orthorhombic HfNbPt2Ge2 (Pmn2_1, orthorhombic) by mBEEF (remark: doubtful: it includes the strain energy of another functional's geometry) -> E_mix (ref. HfPtGe and NbPtGe, both Pnma) 3.632 meV/atom